Simulation summary

TaPdGe2 [P4/nmm] was studied in DFT-PBEsol, where its density of states within about 0.2 eV of the Fermi level equals 0.529 states/eV per atom, its shear modulus (Hill average) equals 79.75 GPa, its Young's modulus (Hill average) equals 206.8 GPa, its elastic constant C11 equals 251.1 GPa, its elastic constant C12 equals 147.9 GPa and its elastic constant C13 equals 121.3 GPa.
Within DFT (r2SCAN), MnCo2In [Fm-3m] is found to have a density of states within about 0.2 eV of the Fermi level of 0.993 states/eV per atom, a mean Fermi velocity of 2.973 10⁵ m/s, a spin polarisation near the Fermi level of -56.94 % and a largest spin moment on one atom of 3.478 μB.
Within HISS+SOC, HfGe [P6<sub>3</sub>/mmc] is found to have a density of states within about 0.2 eV of the Fermi level of 0.056 states/eV per atom.
Within rVV10, ordered TiS<sub>1.5</sub>Se<sub>0.5</sub> [Pm] is found to have a density of states within about 0.2 eV of the Fermi level of 0.208 states/eV per atom.
CaCo<sub>2</sub>SiSb [I4mm] (+2.4% isotropic strain within the (001) plane) was studied in DFT (r2SCAN), where its density of states within about 0.2 eV of the Fermi level equals 0.695 states/eV per atom, its energy relative to the unstrained cell equals 9.940 meV/atom and its mean in-plane stress, positive in tension equals 3.757 GPa.
Within WC, MoAl<sub>2</sub>Cu [P4/mmm] is found to have a density of states within about 0.2 eV of the Fermi level of 0.565 states/eV per atom.
Within LAK, CaIrAg [Imma] is found to have a density of states within about 0.2 eV of the Fermi level of 0.772 states/eV per atom.
rock-salt gallium(II) telluride (uniaxial strain ε = -3% along [111]) was studied in optB88-vdW, where its density of states within about 0.2 eV of the Fermi level equals 0.440 states/eV per atom, its mean Fermi velocity equals 10.36 10⁵ m/s, its energy relative to the unstrained cell equals 3.859 meV/atom and its uniaxial stress, positive in tension equals -1.577 GPa.